When Cd3SeTe2 in P3m1 is calculated with vdW-DF-cx, the formation energy from the elements is -0.4 eV atom⁻¹. When In2B3As2Sb3 in Imm2 is calculated with DFT-LDA (remark: doubtful: it includes the strain energy of another functional's geometry), the formation energy from the elements is 0.4 eV atom⁻¹. We ran GGA-PBEsol on ScRu2P2 in I4/mmm and found that its formation energy from the elements is -1.0 eV atom⁻¹. We ran HSE on CoRh3Se8 in R-3m (remark: doubtful: it includes the strain energy of another functional's geometry) and found that its formation energy from the elements is -0.4 eV atom⁻¹. We ran r²SCAN on Sn2Ge3Se6 in C2 and found that its formation energy from the elements is -0.3 eV atom⁻¹. When InSc2Al2N5 in Imm2 is calculated with r2SCAN+D3(BJ)-ATM+SOC (remark: doubtful: it includes the strain energy of another functional's geometry), the formation energy from the elements is -1.4 eV atom⁻¹. When TaV2C3 in P4/nmm is calculated with DFT-LDA (remark: doubtful: it includes the strain energy of another functional's geometry), the formation energy from the elements is -0.5 eV atom⁻¹. We ran PET-MAD-S 1.6+D3(BJ) (machine-learned potential) on Bi2STeCl2 in P3m1 and found that its formation energy from the elements is -0.8 eV atom⁻¹. We ran SCAN on Sc2ZnO4 in R3m (remark: doubtful: it includes the strain energy of another functional's geometry) and found that its formation energy from the elements is -3.2 eV atom⁻¹. When ScHfZr2 in P4/mmm is calculated with r²SCAN, the formation energy from the elements is 0.1 eV atom⁻¹. We ran PET-MAD-S 1.6 (machine-learned potential) on In2Ga3AlAs6 in P3m1 and found that its formation energy from the elements is -0.4 eV atom⁻¹. We ran r2SCAN+D3(BJ) on TiTeHBr in R3m and found that its formation energy from the elements is -0.9 eV atom⁻¹.